First-principles data

DD-PBE0 on HSE06 geometries predicts that a Si interstitial (Si_i) in 4H-silicon carbide (4H polytype, charge -1, spin 1/2, about C1 symmetry, nucleus: C with 4 Si at 1.87 to 1.92 Å, 2.66 Å from the atom with the most spin) (remark: this charge is never the stable one) has a ¹³C Fermi contact term a of 28.5 MHz, a dipolar ¹³C hyperfine coupling constant T (A∥ = a_iso + 2T) of 3.49 MHz and a Voronoi spin population of the atom of 0.045 electrons.